Crystal  Space group  System  Method  Remark  Result
elementary step BHOCH(CH2N(CH3)2)(CH3)* → BOCH(CH2N(CH3)2)(CH3)* + H* on the (111) surface of nickel  -  -  harmonic transition-state theory on RPBE//rev-vdW-DF2  -  200 °C forward rate constant, log10(k/s⁻¹) 12.9; 300 °C forward rate constant, log10(k/s⁻¹) 13.1; 400 °C forward rate constant, log10(k/s⁻¹) 13.1; log10 kb (s⁻¹ per site, unit coverages) at 300 °C 9.1
Ga-Zn-O in the amorphous phase (Ga:Zn at. ratio 1:2)  -  Zn atom (bonded to 4 O; 2.86 Å from the defect) at interstitial H (charge +1; as a hydroxyl; nearest metals Zn at 2.5 Å, Zn at 2.5 Å, Zn at 2.5 Å, Zn at 2.9 Å and Ga at 2.9 Å)  LAK on r2SCAN geometries  such values missed their lab check; a learned potential made the glass  ⁶⁷Zn quadrupole coupling C_Q (eQV_zz/h) 12.6 MHz
Rh2Si  Pnma, #62  Rh_Si-V_Si pair  DFT (r2SCAN)  this method missed its lab check on diffusion in compounds; a lower path may exist  activation energy for migration along [100] 2.58 eV; sum of defect formation energy and migration barrier along a, stoichiometric crystal at 300 °C 5.33 eV; activation energy for a-axis migration, measured from the lowest-lying metastable configuration on the path 2.50 eV; migration energy Em (∥ b) 2.48 eV; activation energy Q for diffusion ∥ b, defect formation energy plus migration barrier, stoichiometric compound at 300 °C 5.23 eV; Em along c 2.86 eV
a-SiCN:H with 39 at.% H (modeled as Si36N22C28H54)  -  reaction Si-N + H2 → Si-H + H-N of one molecule with one Si-N bond, one scissile bond of 1.75 Å, selected for a low-energy TS, Si under attack linked to 2 N and 2 C, leaving-group N linked to 1 H and 2 Si at 108° and 115° to the scissile bond  PBE0-D3(BJ) on r2SCAN+rVV10 geometries  not checked against measurements; the glass is a bond-switching model  energy of the pre-reaction complex relative to the gas-phase molecule and the bare glass -0.13 eV
amorphous Si3N4 network  -  one H2 molecule, in one cell's bottleneck window, ringed by 4 silicon and 4 nitrogen atoms, centered 1.8 Å from the nearest atom of the unperturbed matrix, closest approach 1.87 Å between hydrogen and silicon  rev-vdW-DF2 on r2SCAN+rVV10 geometries  not checked against measurements; a learned potential made the glass; for the intact gas, which may also react with the glass  overall permeation barrier along the optimal minimum-energy path (MEP) through the glass, referenced to the isolated gas species 3.02 eV; diffusion activation energy ED (maximum along the most favourable pathway through the glass, measured from the most stable site) 2.81 eV
cuprite copper(I) oxide  -  substitutional indium on the copper site, optimal growth conditions for doping, In at -2.28 eV and Cu at 0 eV on a chemical-potential scale where the pure elements are 0  r2SCAN with HSE06 band edges  not converged with the cell's size; not checked against measurements  defect formation energy at the valence band maximum (q = +2) 1.60 eV; defect formation energy at the valence band maximum (q = +1) 1.80 eV; defect formation energy at the valence band maximum (q = 0) 2.55 eV; formation energy with the Fermi level at midgap 2.55 eV
bare Ru(0001)  -  reaction C5H7O2* + H2O → Hacac + OH* at a full inhibitor layer of acetylacetone (enol) (bound by Hacac → C5H7O2* + ½ H2; 2.5 per nm²), 1.57 nm² cell  rev-vdW-DF2//r2SCAN+rVV10  r2SCAN+rVV10 missed its lab check on layers' densities and losses; a higher saddle may lie on the way  ΔE‡ (from the adsorbed state) 0.73 eV; ETS relative to the separated reactants 0.28 eV
zinc blende silicon carbide  -  substitutional arsenic on the silicon site, +1 charge state, 1 × 10²⁰ defects per cm³, excluding phonon scattering by free carriers  HSE06 (partly with r2SCAN force constants) + T-matrix and Boltzmann transport  the same calculation in r2SCAN missed its lab check on dopants that give free carriers; the defect's scattering is probably a little low; may not be converged in the phonon mesh  lattice thermal conductivity at room temperature with defect scattering from force-constant changes only 523 W/(m·K)
Mg-doped wurtzite ZnO (50% of cations replaced), dopants in full columns along [0001]  -  Zn24Mg24O48 periodic cell, no epitaxial constraint, relaxed lattice  DFT-PBEsol  not checked against measurements  c-axis longitudinal speed of sound under open-circuit conditions 6.93 km s⁻¹
reaction of ZrCl4 with SiH4 to form Zr(SiH3)Cl3 and HCl in the gas phase  -  -  transition-state theory with Eckart tunneling on ωB97M-V//ωB97X-D3(BJ)  not checked against measurements  log₁₀ reaction probability per collision (100 °C, high-pressure limit) -31.2; log₁₀ reaction probability per collision (200 °C, high-pressure limit) -25.2; log₁₀ reaction probability per collision (300 °C, high-pressure limit) -21.2; log₁₀ reaction probability per collision (400 °C, high-pressure limit) -18.4
Ga-Zn-O in the amorphous phase (Ga:Zn at. ratio 5:1)  -  Ga atom (bonded to 4 O at 1.84 to 1.94 Å), quenched structure 2, no defects  LAK on r2SCAN geometries  such values missed their lab check; a learned potential made the glass  C_Q(⁷¹Ga) 18.5 MHz
LaNiSn2  Cmcm  r2SCAN structure, axes a < c < b  r2SCAN + Boltzmann transport with a constant relaxation time  this method missed its lab check on Hall coefficients for a constant mean free path  ordinary Hall coefficient R0 at 295 K in a weak field parallel to a (negative for electron-like carriers) 8.08 ×10⁻¹⁰ m³/C; normal Hall coefficient at 295 K (low field along b, negative for n-type conduction) 0.830 ×10⁻¹⁰ m³/C; initial slope dρ_H/dB of the ordinary Hall resistivity at 295 K for B ∥ c (negative if electron-like) 1.94 ×10⁻¹⁰ m³/C; orientation-averaged normal Hall coefficient at 295 K (low field, negative for n-type conduction) 3.62 ×10⁻¹⁰ m³/C